Calculated properties

Q: What does LC-ωPBE give for N substituting for O (next to 2 Al, 1 Mg and 1 Zn) in MgZnAl4O8 (R3m) (1 in 16)?
A: The calculated E_gap (HOMO-LUMO) is 8.027 eV, the total spin moment per cell is 1 μ_B and the largest local magnetic moment (spin contribution) is 0.507 μ_B.

Task: estimate the SCAN+rVV10 result for Ge on the Bi site in Na3Bi (P-3c1, No. 165) (1 in every 6 substituted) (remark: doubtful: the moment doesn't fit the electron count, so bands are partly filled on this k-mesh).
Answer: calculated E_gap (HOMO-LUMO) 0.000 eV

Q: What does vdW-DF-cx give for a neutral Cl vacancy (site 1 of 2) in Li2AgBiCl6 (R3) (30-atom cell)?
A: The calculated E_gap (HOMO-LUMO) is 0.589 eV.

Q: What does HSE06 give for a neutral P vacancy (site 4 of 5) in In5GaP5As (Pmm2) (24-atom cell)?
A: The calculated E_gap (HOMO-LUMO) is 0.000 eV.

Task: estimate the HSE03 result for Hf on the Ag site in AgBC4N4 (P-43m, No. 215) (1 in every 4 substituted) (remark: doubtful: the run may have ended in a false, metastable or unconverged electronic or spin state).
Answer: calculated E_gap (HOMO-LUMO) 0.229 eV

Task: estimate the PBEsol+SOC result for Be on the Pb site in scrutinyite (PbO2) (1 in every 8 substituted) (remark: doubtful).
Answer: calculated E_gap (HOMO-LUMO) 0.000 eV

Q: What does LDA give for a neutral Zn-on-Hg antisite in Hg2Zn3Se5 (Cm, No. 8) (30-atom simulation cell)?
A: The calculated E_gap (HOMO-LUMO) is 0.066 eV.

Q: What does PBEsol give for a neutral Br vacancy defect (site 1 of 2) in Cu2HgBr3I (Cm, No. 8) (35-atom simulation cell)?
A: The calculated E_gap (HOMO-LUMO) is 0.000 eV.